DFT results

orthorhombic SrSn₂Te₃ (Immm, No. 71) | QSGW | calculated band gap 1.07 eV
beta-Nb₂C, -3% [112̄0] uniaxial strain | DFT-HSE06 | calculated band gap 0.00 eV [lab value: unstrained NbC0.5 (alloy, orthorhombic): band gap 0 eV (a metal, no gap)]
Pb2MgSbP (Cmc21) | DFT-HSE06 | calculated band gap 0.59 eV
rhombohedral VTi₅ZrN₇ (R3m, No. 160) | DFT-HSE06 | calculated band gap 0.00 eV